DFT results

| crystal | space group | system | functional | remark | result | experiment |
|---|---|---|---|---|---|---|
| Fe3Co2Pt6Ni | Amm2 | at 1.5 GPa | PBEsol | - | distance from nickel to the furthest atom in its first coordination sphere 2.679 Å; ΔV/V -0.609 % | - |
| orthorhombic BaSi2 | - | +1.2% biaxial strain parallel to (100) | MACE-MPA-0+D3(BJ) (machine-learned potential) | - | total energy per atom referenced to zero strain 1.861 meV atom⁻¹; half-trace of the in-plane stress tensor (compression negative) 0.861 GPa | - |
| monoclinic CaGe3Te4 | #6 | - | r²SCAN-L | - | median optical transition energy 2.260 eV | - |
| tetragonal MnGaGe | #129 | FM | LDA | doubtful: the result may owe much to the strain of another method's geometry | total magnetic moment per atom 0.72 μ_B/atom | MnGaGe (Cu2Sb type, P4/nmm): saturation moment per atom = 0.553 μB |
| trigonal ordered In0.5Al2.5As2Bi | #156 | - | r2SCAN | - | bulk elastic modulus 59 GPa | - |
| tetragonal DyRu2Pb2 | #139 | - | PBEsol+DMFT | 4f levels left out | computed E_gap 0.00 eV | - |
| hexagonal Zr6ZnBi2 | #189 | - | WC | - | DOS near E_F (about ±0.2 eV) 0.578 states/eV per atom | - |
| tetragonal MgAuAg | #107 | - | HSE06 | doubtful: it includes the strain energy of another functional's geometry | E_f -0.33 eV/atom | - |
| BaPbAu2As2 | P-3m1 | on the lattice of BaCaAu2As2 | HSE06 | - | computed E_gap 0.00 eV | - |
| RaNiCl6 | R-3m | on the lattice of RaPdCl6 | r2SCAN | - | G_H 7.85 GPa; aggregate Young's modulus Y (VRH) 20.65 GPa; elastic stiffness constant C11 22.95 GPa; elastic stiffness constant C12 11.98 GPa; elastic stiffness constant C13 12.83 GPa | - |
| Ti7In4 | R-3m | - | MACE-MPA-0 (machine-learned potential) | without LO-TO splitting | maximum zone-center phonon frequency (no LO-TO splitting) 214 cm-1 | - |
| orthorhombic Co2Pt | #63 | uudd state | LDA | - | computed E_gap 0.00 eV | - |